Q: What does GGA-PBEsol give for diffusion of the interstitial C along the coherent interface of C54 TiSi2(001) with O-terminated α-quartz SiO2(0001) (1:1 commensurate surface cells, twist angle 0.1°, in-plane strains of -2.9% and -3.4% in SiO$_2$, axes chosen so that a < b < c) (remark: the same calculation in r2SCAN missed its lab check; an idealized interface)?
A: The E$_{seg}$ relative to the same defect in bulk TiSi$_2$ (negative = bound) is -1.73 eV.

Task: estimate the RPBE result for diffusion of the interstitial H along the coincidence interface of C54 TiSi2(001) with Si-terminated 3C-SiC(111) (3:7 commensurate surface cells, twist angle 10.7°, in-plane strains of 1.6% and 1% in SiC, axes chosen so that a < b < c) (remark: the same calculation in r2SCAN missed its lab check; an idealized interface).
Answer: E$_{seg}$ relative to the same defect in bulk TiSi$_2$ (negative = bound) -0.30 eV

Task: estimate the GGA-PBEsol result for diffusion of the interstitial C along the coincidence interface of C54 TiSi2(001) with Ta-terminated WC-type TaN(0001) (7:19 commensurate surface cells, twist angle 4.2°, in-plane strains of -1.2% and -1.8% in TaN, axes chosen so that a < b < c) (remark: the same calculation in r2SCAN missed its lab check; an idealized interface; not relaxed in its magnetic state).
Answer: E$_{seg}$ relative to the same defect in bulk TiSi$_2$ (negative = bound) -2.20 eV

Task: estimate the r²SCAN result for diffusion of the interstitial H along the coincidence interface of C54 TiSi2(001) with N-terminated wurtzite AlN(000-1) (4:9 commensurate surface cells, twist angle 0.1°, in-plane strains of 2.5% and 1.9% in AlN, axes chosen so that a < b < c) (remark: this method missed its lab check; an idealized interface; some host atoms leave their sites in the lowest form).
Answer: E$_{seg}$ relative to the same defect in bulk TiSi$_2$ (negative = bound) -0.78 eV